DFT results

According to ωB97M-V//ωB97X-D3(BJ), the gas-phase ion-pair formation e⁻ + Ge(OEt)4 → Ge(OEt)3⁻ + OEt⁺ (rearranged) + e⁻ (remark: not checked against measurements) has a thermochemical onset at 0 K of 7.46 eV.
According to CCSD(T)//ωB97X-D3(BJ), the gas-phase dissociative ionization e⁻ + CF3SH → CF3S⁺ (rearranged) + H + 2 e⁻ (parent molecule: trifluoromethanethiol) (remark: not checked against measurements) has a thermochemical onset at 0 K of 13.32 eV.
According to r²SCAN-D4//ωB97X-D3(BJ), ion-pair production in the gas phase (e + ZrF2(OH)2 → ZrF2(OH)⁺ + OH⁻ + e) (remark: not checked against measurements) has a thermochemical onset at 0 K of 11.04 eV.
According to B2GP-PLYP-D3(BJ)//ωB97X-D3(BJ), the gas-phase dissociative ionization e⁻ + Ga(EtCp)Me2 → GaMe2 + EtCp⁺ + 2 e⁻ (remark: not checked against measurements; a ground state's spin is unsure) has a thermochemical onset at 0 K of 10.84 eV.